## O-deficient orthorhombic Pca2_1 Hf<sub>0.5</sub>Zr<sub>0.5</sub>O<sub>2</sub> with uncompensated vacancies on 1.56% of the O sites, (111) film at 0% biaxial strain, one quasi-random Hf16Zr16O63 cell, single domain, axis 1 the long one and 3 along the polarization as counted from fluorite
r2SCAN+rVV10 results
remark: not checked against measurements
C<sub>11</sub>: 391 GPa
C<sub>22</sub>: 396 GPa
C<sub>33</sub>: 373 GPa
C<sub>23</sub>: 126 GPa
C<sub>13</sub>: 114 GPa
C<sub>12</sub>: 153 GPa

## InGaZnO<sub>4</sub> with an amorphous structure, Zn atom (neighbours O at 1.93, 2.06, 2.07, 2.17 and 2.22 Å; nearest metal Zn at 2.66 Å), defect-free, quenched sample 8
LAK ΔSCF on r2SCAN geometries results
remark: not checked against measurements; a learned potential made the glass
Zn 2p XPS binding energy shift vs. the mean over Zn atoms in the defect-free film: 0.05 eV

## monoclinic HfO2 (P21/c), Co on Hf's site, charge +2, spin 3/2, about C1 symmetry, nucleus: Co with 6 O at 1.84 to 1.97 Å, part of the defect and with the most spin
DD-PBE0 on HSE06 geometries results
remark: transition-metal guests' couplings missed their lab check; a lower, rearranged state exists; the ground state is unsure; the orbital term is left out, and may be large
isotropic HFC a<sub>iso</sub> for cobalt-59: -52.2 MHz
axial hyperfine interaction constant b for Co-59 (A∥ = a + 2b): -62.8 MHz

## C<sub>2</sub>H<sub>4</sub>_ad → 2 CH<sub>2</sub>_ad on Ru(10-15)
harmonic transition-state theory on rev-vdW-DF2 results
remark: this method missed its lab check on barriers
lg(k<sub>fwd</sub>/s⁻¹) at 200 °C: 2.4
lg(k<sub>fwd</sub>/s⁻¹) at 300 °C: 4.4
lg(k<sub>fwd</sub>/s⁻¹) at 400 °C: 5.8
log10 of the reverse reaction rate per site in s⁻¹ at unit coverages and 300 °C: 4.1
log10 of the probability of reaction per surface impingement from the gas at 300 °C: 0.0

## β-Si3N4(0001) with 6.0 NH2 and 6.0 NH per nm², Cl atom (in Cl4H5HfN3Ta; bonded to Ta; Cl-Ta 2.40 Å) of the adsorbed product of the step Hf-N-H* + TaCl5 → Hf-N-TaCl4* + HCl (earlier: HfCl4 binds at N-H and loses Cl as HCl, then NH3 replaces the grafted group's Cl with NH2, releasing HCl (three times)), coverage 0.67 per nm²
PBEsol ΔSCF on r2SCAN+rVV10 geometries results
remark: not checked against measurements; the product may have lower forms
Cl 2p3/2 binding energy minus the mean 2p3/2 binding energy of the inequivalent Cl atoms bonded to Ta in gaseous TaCl<sub>5</sub>: -4.66 eV

## SiMe3(OMe) adsorbed on dried amorphous SiO2, with strained, exposed Si and 1.4 free OH per nm², coverage 0.69 per nm², intact
RPA+rSE@PBEsol//r2SCAN+rVV10 results
remark: not checked against measurements; one small patch, and a learned potential made the glass; the surface is metastable, as it has a lower form
adsorption energy, negative when adsorption is favourable: -1.52 eV

## SF<sub>6</sub> on Si(110) terminated by one H atom per surface Si atom, coverage 0.80 per nm², intact
r2SCAN+rVV10 results
surface deformation energy: 0.00 eV
adsorbate strain energy (distortion/interaction analysis): 0.00 eV
interaction energy between the deformed adsorbate and the deformed surface: -0.18 eV
change in nonlocal dispersion energy on adsorption: -0.14 eV

## rutile TiO<sub>2</sub> codoped with 1 Al_Ti and 1 P_Ti per 16 f.u., lowest arrangement found, stress-free, space group P1, the ideal rutile cell's axes a ≤ b
DFT-LDA results
remark: the same calculation in r2SCAN+rVV10 missed its lab check; the rutile cell can't hold a distortion that may lower it; the cell is polar, so this may be a frozen ferroelectric's response; undoped rutile TiO2 comes out much too soft
a-axis soft-mode frequency: 79 cm^-1
soft-mode wavenumber along b: 91 cm^-1
frequency of the c-polarised soft phonon: 79 cm^-1
a-axis soft-mode contribution normalized to the a-axis ionic dielectric constant: 0.23
fractional soft-mode contribution to ε<sub>ion</sub> along b: 0.16
soft-mode dielectric strength normalised to the sum over all polar phonons (E ∥ c): 0.23

## aluminum nitride, nearest-neighbor Ge<sub>Al</sub>–O<sub>N</sub> pair, in its lowest form at each charge
DD-r2SCAN results
remark: not checked against measurements
relaxation volume (charge state -2, electron reservoir at the VBM): 13.2 Å^3
defect relaxation volume in charge state -2 at E<sub>F</sub> = E<sub>CBM</sub>: -0.8 Å^3
change in formation energy per unit tensile biaxial strain in the (001) plane for charge state -2 with the Fermi level at the valence band maximum: -388 meV/%
strain derivative of the defect formation energy for uniaxial stress along [100] (tensile strain positive), charge state -2, E<sub>F</sub> at the VBM, minimum over defect orientations: -161 meV/%
upper limit over orientations of the formation energy vs. tensile strain slope, uniaxial stress along [100], charge -2, Fermi energy at the valence band edge: -92 meV/%

## amorphous WO3 with 4.1 OH per nm² (a model of tungsten's native oxide), MoCl5 adsorbed on a full inhibitor layer of (dimethylamino)trimethylsilane (bound by SiMe3(NMe2) + H* → SiC3H9* + C2H7N; 2.7 per nm²), 1.46 nm² cell, gas at 10 Pa
transition-state theory on r2SCAN+rVV10 results
remark: not checked against measurements; one patch of a glass that a learned potential made; with estimated vibrations
log₁₀ of the equilibrium fractional surface coverage of the undissociated molecule at 400 °C, reactions excluded: -9.9

## Mo(110), with half a layer of O in threefold hollows (2×1), C atom (bonded to H and 2 C, and to Mo of the surface) of intact adsorbed (benzene)(1,3-cyclohexadiene)ruthenium, coverage 0.89 per nm²
r2SCAN ΔSCF on r2SCAN+rVV10 geometries results
remark: not checked against measurements; partly dissociated, with a bond stretched by over 18%; at best metastable, as a reacted form is lower
core-level C 1s binding-energy shift (relative to C bonded to H, 2 C and Ru in gaseous Ru(C6H6)(chd), 1.41, 1.42 and 2.24 Å from its heavy neighbours, after adding the adsorbate-free surface's work function): -1.28 eV
initial-state part of the C 1s shift (relative to C bonded to H, 2 C and Ru in gaseous Ru(C6H6)(chd), 1.41, 1.42 and 2.24 Å from its heavy neighbours, after adding the adsorbate-free surface's work function): 1.28 eV
final-state (screening) part of the C 1s shift (relative to C bonded to H, 2 C and Ru in gaseous Ru(C6H6)(chd), 1.41, 1.42 and 2.24 Å from its heavy neighbours, after adding the adsorbate-free surface's work function): -2.56 eV

## perovskite SrTiO<sub>3</sub>:Hf (1 Hf_Ti per 8 f.u.), stress-free, space group R3
r2SCAN+rVV10 results
remark: not checked against measurements
effective number of nearest neighbors around Ti: 5.8
maximum displacement d<sub>max</sub> of Ti from its ideal site: 0.12 Å
average bond length at the Hf sites: 2.045 Å
smallest nearest-neighbor distance around Hf: 2.035 Å
effective number of nearest neighbors around Hf: 6
maximum displacement d<sub>max</sub> of Hf from its ideal site: 0.03 Å